Simulation summary

## intermetallic V2Ir5Pd (Amm2, no. 38)
r2SCAN results
mean Bader effective charge Q_B of V: 1.38 e
mean Bader effective charge Q_B of Ir: -0.50 e
mean Bader effective charge Q_B of Pd: -0.27 e

## AuRbI2Br6 (P-1, no. 2)
r2SCAN+rVV10 results
distance to the convex hull: 55 meV atom⁻¹
cohesive energy per atom: 2.13 eV per atom
ρ: 4.57 g/cc
formation energy E_f calculated with spin–orbit coupling (SOC): -0.488 eV per atom

## lithium hexathiohypodiphosphate (Li4P2S6) (P-3m1, no. 164)
r2SCAN results
second-order elastic constant C11: 94.5 GPa
second-order elastic constant C12: 25.1 GPa
second-order elastic constant C13: 12.5 GPa
second-order elastic constant C33: 61.5 GPa
second-order elastic constant C44: 19.7 GPa
second-order elastic constant C14: 0.5 GPa

## KMg4Bi3 (P4/mmm)
r2SCAN+rVV10 shifted to the HSE06 gap results
theoretical offset of the absorption onset above the band gap: 0.41 eV
direct-transition absorption onset at α = 10 × 10⁴ cm⁻¹: 2.08 eV
direct contribution to the absorption coefficient at 589 nm: 11 per μm
theoretical maximum power conversion efficiency of a 0.5 μm thick solar cell from direct absorption: 20.2 %

## CrTaSe5 (chromium tantalum selenide) (P21/m, no. 11)
r2SCAN+rVV10 results
Cr 3d projected DOS at the Fermi level (states/eV per Cr atom): 0.18
Ta 5d projected DOS at the Fermi level (states/eV per Ta atom): 0.35
Se 4p projected DOS at the Fermi level (states/eV per Se atom): 0.14

## CaYAgTe3 (calcium yttrium silver telluride) (C2/m, no. 12)
r2SCAN+rVV10 results
ΔE_f: -1.32 eV per atom

## CaMgF4 (calcium magnesium fluoride) (Cmc21, no. 36)
r2SCAN results
distance to the convex hull: 63 meV atom⁻¹
cohesive energy per atom: 5.20 eV per atom
ρ: 3.15 g/cc

## HgAsP (C2, no. 5)
r2SCAN+rVV10 results
ΔE_f: 0.10 eV per atom

## Sc6As3P2S (C2/m, no. 12)
r2SCAN results
mean Bader effective charge Q_B of Sc: 1.69 e
mean Bader effective charge Q_B of As: -1.69 e
mean Bader effective charge Q_B of P: -1.80 e
mean Bader effective charge Q_B of S: -1.48 e

## intermetallic ZrCu6Ga6 (Immm, no. 71)
r2SCAN results
reflectivity at 450 nm: 56 %
reflectivity at 550 nm: 54 %
reflectivity at 633 nm: 56 %
reflectivity at 650 nm: 57 %

## La4CuAl3O12 (lanthanum copper aluminum oxide) (Im-3m, no. 229)
r2SCAN results
mean Bader effective charge Q_B of La: 2.16 e
mean Bader effective charge Q_B of Cu: 1.51 e
mean Bader effective charge Q_B of Al: 2.59 e
mean Bader effective charge Q_B of O: -1.49 e

## CdPdO3 (R-3)
HSE06 results
theoretical band gap E_g: 2.46 eV